Computed values

[r2SCAN] NaCa₂SbO [#123]: V/N = 21.2 A^3/atom